Calculated properties

formula	symmetry	system	functional	average hole effective mass (HSE06) [mₑ]
Cd5Te4S	P3m1	-	HSE06 with spin-orbit coupling where it matters, averaged at 300 K, over all directions	0.35
defect chalcopyrite ZnAl2Se4	-	-	HSE06 with spin-orbit coupling where it matters, averaged at 300 K, over all directions	1.11
chalcopyrite MgSnP2	-	-	HSE06 with spin-orbit coupling where it matters, averaged at 300 K, over all directions	0.61
Ag2CdGeTe3Se	Cm	-	HSE06 with spin-orbit coupling where it matters, averaged at 300 K, over all directions	0.36
2H-LiNbSe2	-	carriers: holes	HSE06 with spin-orbit coupling where it matters, averaged at 300 K, over all directions	0.61
spinel CdAl2S4	Fd-3m	-	HSE06 with spin-orbit coupling where it matters, averaged at 300 K, over all directions	0.97
Sn3WO6	#15	-	HSE06 with spin-orbit coupling where it matters, averaged at 300 K, over all directions	4.10
PbTi3O7	P21/m	-	HSE06 with spin-orbit coupling where it matters, averaged at 300 K, over all directions	1.91
RbPSe3	#152	-	HSE06 with spin-orbit coupling where it matters, averaged at 300 K, over all directions	2.34
3C-AlN	-	carriers: holes	HSE06 with spin-orbit coupling where it matters, averaged at 300 K, over all directions	1.39
NbO(AsO4)	P4/n	carriers: holes	HSE06 with spin-orbit coupling where it matters, averaged at 300 K, over all directions	2.93
Ca2Ge	#62	-	HSE06 with spin-orbit coupling where it matters, averaged at 300 K, over all directions	0.384
MgCd2S3	#36	-	HSE06 with spin-orbit coupling where it matters, averaged at 300 K, over all directions	1.52
Ba2AuTaO6	#11	-	HSE06 with spin-orbit coupling where it matters, averaged at 300 K, over all directions	2.00
CuCdAlS3	C222	carriers: holes	HSE06 with spin-orbit coupling where it matters, averaged at 300 K, over all directions	1.86
CaLa2O4	Cmce	-	HSE06 with spin-orbit coupling where it matters, averaged at 300 K, over all directions	1.95